First-principles data

Task: estimate the PBEsol ΔSCF on r2SCAN+rVV10 geometries result for a surface Ta atom (bonded to 5 N, and to F and Mo of the adsorbate; 0.2 Å below the adsorbate-free surface's top heavy atom) beside reacted MoF6 (split into F5Mo (on N and Ta) and F (on Ta)) on bare cubic TaN(100), distorted (coverage 0.65 per nm²) (remark: its lab check passed, but had no case like this; the thin slab distorts; the surface is metastable, as it has a lower form; the slab is probably too thin, so it may be 0.4 eV off; its calibration, in a metal, may not carry over; other products may be lower).
Answer: EB(Ta 4f7/2) (EF = 0, calibrated to one experimental line) 24.12 eV